Simulation summary

compound, symmetry, case, method, conduction-band effective mass [m_0]
CdZnMo2O8, P2, +0.8% biaxial strain in the (100) plane, DFT (PBE), 1.50